Calculated properties

1. amorphous oxide of In and Ga in the atomic ratio 1:5, O atom (bonded to 3 Ga; 2.79 Å from the defect) at an O vacancy holding one H (charge +1; as H on metal; the missing O was bonded to 3 Ga; nearest metals Ga at 1.9 Å, Ga at 2.1 Å, Ga at 2.4 Å, Ga at 3.4 Å and Ga at 3.6 Å): r²SCAN (remark: not checked against measurements; a learned potential made the glass; includes a lasting rearrangement of the glass; without the cell's charged background, about 0.2 eV higher per unit of positive charge; with the core hole its sign may differ) initial-state oxygen 1s core-electron binding energy minus its mean value in the film without defects -0.20 eV, initial-state chemical shift of the O 1s XPS binding energy from the same atom's defect-free value 0.00 eV
2. amorphous In-Ga-Zn oxide (In:Ga:Zn = 2:3:1), O atom (bonded to 1 In and 2 Ga; 2.88 Å from the defect) at an O vacancy holding one H (charge -1; as H on metal; the missing O was bonded to 1 In, 1 Ga and 1 Zn; nearest metals In at 1.8 Å, Zn at 2.1 Å, Ga at 2.3 Å, In at 3.2 Å and In at 3.3 Å): r²SCAN (remark: not checked against measurements; a learned potential made the glass; it may ionize in a larger cell; metals trap two of the electrons, and in HSE06 such forms are almost never as stable as charge +1; includes a lasting rearrangement of the glass; without the cell's charged background, about 0.2 eV higher per unit of positive charge; with the core hole its sign may differ) initial-state oxygen 1s core-electron binding energy minus its mean value in the film without defects 0.15 eV, initial-state chemical shift of the O 1s XPS binding energy from the same atom's defect-free value 0.11 eV